[PBE0-D3(BJ)] gas-phase reaction AlH3(NMe3) → AlH(NMe3) + H2 (remark: not checked against measurements): reaction enthalpy at 298 K = 188.1 kJ/mol, reaction entropy at 298 K and 1 bar = 137 J/(mol K)
[HISS] Si4O5N2/Si(001) interface, Si dangling bond (backed by three Si, a model of the Pb1 centre) with added F near the interface, 1.1 Å from interface 2 on the Si side (remark: one site in one model; the site was built around H, so may be tight; a lower structure may be missing; not checked against measurements): binding energy (positive if bound) relative to a free F atom (charge 0 before and after) = 5.43 eV, binding energy (positive if bound) relative to a free F atom (Fermi level at the VBM of Si) = 5.21 eV, binding energy (positive if bound) relative to a free F atom (Fermi level at mid-gap of Si) = 5.43 eV, binding energy (positive if bound) relative to a free F atom (Fermi level at the CBM of Si) = 5.43 eV
[TASK] an O vacancy near the interface of amorphous Al2O3 on amorphous SiO2, 1.2 Å into the amorphous Al2O3 from interface 2, at a site bonded to 2 Al (remark: one site in one model; includes a wider rearrangement of the stack; not converged with the cell's size; a lower structure may be missing; the same calculation in HSE06 missed its lab check): effective correlation energy U (charge +1) = -0.42 eV
[r2SCAN+rVV10] 4-atom iridium nucleus on the clean NiAl(110) surface, most stable isomer not lying flat on the surface: shortest Ir-Ir distance within the cluster = 2.45 Å, shortest distance to a surface Al atom = 2.39 Å, net Bader charge on the cluster = -3.02 e, net Hirshfeld spin moment on the cluster = 1.1 μB, adhesion energy against the free cluster frozen in this shape (positive if bound) = 11.79 eV
[HSE06-D3(BJ)//r2SCAN+rVV10] clean Ge(100)-p(2×2) with buckled dimers, etch step CCl4(g) → CCl3 (on 1 Ge) + Cl (on 1 Ge) (CCl4 breaking its C-Cl bond), 1.28 nm² surface cell (remark: not checked against measurements): adsorption energy before reaction (negative if bound) = -0.56 eV, reaction energy (from the separated reactants to the product) = -2.97 eV
[ωB97M-V//ωB97X-D3(BJ)] fragmentation of an isolated GeCl(OH)3 molecule into GeCl(OH)2⁻ and OH upon electron attachment (remark: not checked against measurements): thermochemical threshold energy at 0 K = 1.17 eV
[PBEsol + Boltzmann transport with electron-phonon scattering] BaPdAs [P-6m2] (remark: the same calculation in r2SCAN missed its lab check; without dispersion, so weakly bound layers or chains may lie too far apart): phonon-limited resistivity at 295 K (along a) = 23.9 μΩ cm, phonon-limited resistivity at 295 K (along c) = 357 μΩ cm, phonon-limited resistivity at 295 K (from the conductivity's mean over directions) = 34.6 μΩ cm, electron mean free path at 295 K, as ρλ over the phonon-limited resistivity = 4.19 nm
[r2SCAN+rVV10] Cl-covered Si(001)-2×1, strained by −3.0% in its plane, reaction Ge (second layer) + Si (top layer) → Ge (top layer) + Si (second layer) (direct exchange between the top two layers; the two bonded atoms swap places directly, with no adatom or vacancy to help), 2.22 nm² cell (remark: not checked against measurements; a structure isn't fully relaxed): activation barrier = 3.24 eV, reverse barrier = 2.90 eV, overall barrier (largest rise from any state to a later one) = 3.24 eV
[r2SCAN+rVV10//rev-vdW-DF2] iodine loss from adsorbed TiI3 (TiI3* → TiI2* + I*) on the Si/Ti-terminated C54-TiSi2(131) slab with bulk axes a < b < c (remark: the same calculation in rev-vdW-DF2 missed its lab check): activation barrier from the adsorbed reactant = 0.15 eV
[B3LYP-D4/C-PCM with no outer waters] aqueous [Mn(H3SiO4)(H2O)5]⁺ ion, octahedral, sextet, ligand bound by 1 O, protonated at O ×3; ligand, in any protonation state: silicate: O-H bond length of the most positive H = 0.971 Å, zero-point energy = 442.2 kJ/mol, coordination number of Mn = 6
[r2SCAN meta-GGA] interstitial sulfur in the asymmetric Σ75 52.2° grain boundary (3 -4 0)/(2 -11 10) of body-centred cubic molybdenum, number 1 of 93 candidate sites, most stable first, ranked by a machine-learned force field, solute areal density 0.67 nm⁻²: shortest S-Mo distance = 2.33 Å, Bader charge of the S solute = -1.17 e, Voronoi volume of the S solute = 14.2 Å³
[HSE06 hybrid DFT] N substituting for O in a stack of orthorhombic Hf0.5Zr0.5O2 sandwiched between TiN(111) electrodes, N = 6.3×10¹³ cm⁻², 1.4 Å from the electrode's outermost plane at interface 2, site with 2 Hf and 3 Ti bonds (remark: one site in one model; run without spin; not checked against measurements): formation energy at the electrode's Fermi level (against N2 molecules and O2 molecules) = 1.78 eV
[r2SCAN meta-GGA] amorphous multicomponent oxide with In, Ga and Zn cations in a mole ratio of 1:1:4, O atom (bonded to 1 Ga and 2 Zn; 3.73 Å from the defect) at an O vacancy (charge 0; the missing O was bonded to 1 In, 1 Ga and 1 Zn; nearest metals Ga at 1.4 Å, Zn at 1.5 Å, In at 2.8 Å, Ga at 3.3 Å and Zn at 3.5 Å) (remark: not checked against measurements; a learned potential made the glass; with the core hole its sign may differ): initial-state O 1s binding-energy shift (relative to its element's mean in the defect-free film) = -0.66 eV, initial-state O 1s binding-energy shift (relative to the same atom without the defect) = -0.07 eV
[PBEsol + harmonic transition-state theory on rescaled r2SCAN geometries and vibrations] Cu [Fm-3m], migration of the S interstitial (remark: not checked against measurements; the small cell strains the saddle, raising its energy; most of the impurity would be trapped at vacancies, so a measured diffusivity would be lower): log10 of the diffusivity in m²/s (100 °C) = -14.7, log10 of the diffusivity in m²/s (400 °C) = -10.8, log10 of the diffusivity in m²/s (800 °C) = -9.1, activation energy of diffusion (Arrhenius slope at 400 °C) = 0.63 eV, log10 of the diffusion prefactor D0 in m²/s (400 °C) = -6.1
[rev-vdW-DF2] the reaction Hf(NH2)I2* → Hf(NH)I2* + H* on Hf/N-terminated HfN(100) (remark: this method puts whole depositions too far uphill; the program warned about an electronic state): reaction energy (each species adsorbed separately) = -0.32 eV
[ωB97M-V//ωB97X-D3(BJ)] gas-phase dissociation TaCl3(OEt)⁺ → TaCl2(OEt) + Cl⁺ (remark: not checked against measurements; spin-contaminated): dissociation energy at 0 K = 10.80 eV